We ran r²SCAN on a Ga atom (bonded to 4 O; 2.47 Å from the defect) at interstitial H (charge -1; as a hydroxyl; nearest metals Ga at 2.5 Å, Ga at 2.5 Å, Zn at 2.6 Å, Zn at 3.0 Å and In at 3.3 Å) in non-crystalline InGaZnO4 (remark: such values missed their lab check; a learned potential made the glass; it may ionize in a larger cell; metals trap two of the electrons, and in HSE06 such forms are almost never as stable as charge +1; includes a lasting rearrangement of the glass; the sign means little, as η is near 1) and found that its quadrupole interaction constant C_Q of the ⁷¹Ga nucleus is -26.3 MHz and its asymmetry parameter of the nuclear quadrupole interaction is 0.90.

When SrTiO3 (strontium titanium oxide) (Pm-3m, cubic) (cubic perovskite structure, in tension along [110], other stresses relaxed) is calculated with RPBE (remark: in r2SCAN the structure is unstable, or nearly so, even before it's strained), the true stress σ at a tensile strain of 1% is 2.48 GPa, the true stress σ at a tensile strain of 2.5% is 6.05 GPa, the true stress σ at a tensile strain of 5% is 11.6 GPa, the true stress σ at a tensile strain of 7.5% is 16.6 GPa, the true stress σ at a tensile strain of 10% is 21.2 GPa and the true stress σ at a tensile strain of 12.5% is 25.3 GPa.

We ran ωB97M-V/SMD//B3LYP-D4 on the aqueous reaction Si(OH)(NH2)(SiH3)2 + H2O → Si(OH)2(NH2)(SiH3) + SiH4 (undissociated molecules at 1 mol/L in pure water, no explicit solvent) (remark: checked against only a few measurements) and found that its G(products) − G(reactants) at 25 °C is -121.1 kJ mol⁻¹ and its electronic energy of reaction is -107.2 kJ mol⁻¹.

We ran rev-vdW-DF2 on r2SCAN+rVV10 geometries on the reaction Si-N + H2S → Si-SH + H-N of one molecule with one Si-N bond in glassy Si3N4 (averaged over 3 representative bonds) (remark: barely checked against measurements; a learned potential made the glass; probably about 0.2 eV too low, to judge by coupled cluster on molecules; many such bonds gave no path; at some sites the attacked bond doesn't fully break; at some sites the search may have missed a lower form; at some sites a higher saddle may lie on the way) and found that its transition-state energy relative to the gas-phase molecule and pristine glass is 4.58 eV.

We ran RPBE//rev-vdW-DF2 on Cl transfer from TiCpCl3* to AlCl3* giving TiCpCl2* and AlCl4* on Al-terminated γ-TiAl(110) (remark: this method puts whole depositions too far uphill; may include the slab's own magnetism) and found that its ΔE_rxn (species adsorbed separately) is 0.00 eV.

When the reaction chd* → cyclo[CH2CHCHCHCHCH]* + H* on Si-terminated C54-TiSi2(111) (chd: 1,3-cyclohexadiene) is calculated with optB88-vdW//rev-vdW-DF2 (remark: the same calculation in rev-vdW-DF2 missed its lab check), the transition-state energy relative to the adsorbed reactant is 0.79 eV and the apparent activation barrier, referenced to the gas-phase reactant is -0.10 eV.

When the gas-phase reaction AlCl2(NEt2) → AlCl(NEt2) + Cl is calculated with a collision-limit estimate on PBE0-D3(BJ) (remark: not checked against measurements), the upper limit of log10 k∞ (k∞ in s⁻¹) at 200 °C is -35.8, the upper limit of log10 k∞ (k∞ in s⁻¹) at 300 °C is -26.5 and the upper limit of log10 k∞ (k∞ in s⁻¹) at 400 °C is -20.0.

We ran BEEF-vdW on rescaled rev-vdW-DF2 geometries on Al_Nb in NbSi2(10-12) (Si-terminated, site depth 1.2 Å) (remark: the same calculation in rev-vdW-DF2 missed its lab check on pure metals) and found that its Al-for-Nb substitution energy vs. solid aluminum and niobium is 1.54 eV and its segregation energy relative to the equivalent site 4.1 Å below the surface (negative if this site is favored) is -1.55 eV.